Simulation summary

Crystal	Symmetry	System	Theory	Remark	Result
triclinic C$_{16}$H$_{8}$N$_{2}$	P$\bar{1}$, no. 2	at 1 GPa	TPSS	-	calculated band gap 1.48 eV
tetragonal CaMoO$_{3}$	I4/mcm, no. 140	-	PBEsol	-	reflectance at 589 nm 60.47 %; n at 589 nm 0.333; extinction coefficient κ (λ = 589 nm) 1.262; n at 193 nm 2.144; extinction coefficient κ (λ = 193 nm) 0.440
cubic Ca$_{6}$Fe$_{2}$O	Fm$\bar{3}$m, no. 225	-	r2SCAN	doubtful: the run may have ended in a false, metastable or unconverged electronic or spin state	density ρ 2.531 g cm⁻³; avg. NN distance r$_{NN}$ 2.617 Å; a-axis lattice constant 9.886 Å; average of the 12 shortest interatomic distances from the Fe site 3.497 Å
AuAgCl6	P312	-	GLLB-SC	-	calculated band gap 0.98 eV
orthorhombic CoHf$_{4}$Ru$_{3}$	Pmmm, no. 47	-1% biaxial strain in the (001) plane	r2SCAN	-	net magnetization 0.16 Bohr magnetons per atom
cubic Al$_{3}$GaNb$_{4}$Ru$_{4}$V$_{4}$	P$\bar{4}$3m, no. 215	-	PET-OMat-S (machine-learned potential)	-	incompressibility 181 GPa
triclinic C$_{14}$H$_{12}$Cl$_{6}$Si$_{2}$	P$\bar{1}$, no. 2	+0.5% biaxial strain in the (001) plane	B3LYP	-	calculated band gap 5.59 eV
trigonal C$_{2}$N$_{2}$Nb$_{3}$Ru	P3m1, no. 156	on the lattice of TaNb3C2N2	GAM	-	mean density of states in a window of roughly ±0.2 eV centred on E$_{F}$ 0.495 states/eV per atom